DFT results

G0W0 from r²SCAN, with spin-orbit coupling where it matters, averaged at 300 K, over all directions predicts that chalcopyrite BeSnAs2 (I-42d) has an average electron effective mass m_e* from G0W0 of 0.317 m₀.
G0W0 from r²SCAN, with spin-orbit coupling where it matters, averaged at 300 K, over all directions gives wurtz-kesterite Ag2ZnSiS4 an average electron effective mass m_e* from G0W0 of 0.217 m₀.
G0W0 from r²SCAN, with spin-orbit coupling where it matters, averaged at 300 K, over all directions predicts that rhombohedral As2Te2Se (R-3m) has an average electron effective mass m_e* from G0W0 of 0.123 m₀.
G0W0 from r²SCAN, with spin-orbit coupling where it matters, averaged at 300 K, over all directions gives tetragonal CdZnGe2P4 (I-4) an average electron effective mass m_e* from G0W0 of 0.258 m₀.
G0W0 from r²SCAN, with spin-orbit coupling where it matters, averaged at 300 K, over all directions predicts that tetragonal AgInGeSe4 (I-4) has an average electron effective mass m_e* from G0W0 of 0.163 m₀.
G0W0 from r²SCAN, with spin-orbit coupling where it matters, averaged at 300 K, over all directions predicts that orthorhombic K2Zn3SiAs4 (C222) has an average electron effective mass m_e* from G0W0 of 0.265 m₀.
G0W0 from r²SCAN, with spin-orbit coupling where it matters, averaged at 300 K predicts that chalcopyrite MgGeAs2 (start: r²SCAN, carriers: electrons) has an average electron effective mass m_e* from G0W0 of 0.12 m₀.
G0W0 from HSE06, with spin-orbit coupling where it matters, averaged at 300 K, over all directions predicts that trigonal ordered Cd0.25Zn0.75O (P3m1) (start: HSE06, carriers: electrons) has an average electron effective mass m_e* from G0W0 of 0.22 m₀.
G0W0 from r²SCAN, with spin-orbit coupling where it matters, averaged at 300 K, over all directions predicts that Zn5TeSe4 (I-4m2) has an average electron effective mass m_e* from G0W0 of 0.14 m₀.
G0W0 from r²SCAN, with spin-orbit coupling where it matters, averaged at 300 K, over all directions gives Zn2GeSiP4 (I-4) an average electron effective mass m_e* from G0W0 of 0.697 m₀.
G0W0 from r²SCAN, with spin-orbit coupling where it matters, averaged at 300 K, over all directions predicts that orthorhombic Ag2GeO3 (P212121) has an average electron effective mass m_e* from G0W0 of 0.391 m₀.
G0W0 from r²SCAN, with spin-orbit coupling where it matters, averaged at 300 K, over all directions predicts that trigonal BaLa4Ti4O15 (P3c1) has an average electron effective mass m_e* from G0W0 of 3.071 m₀.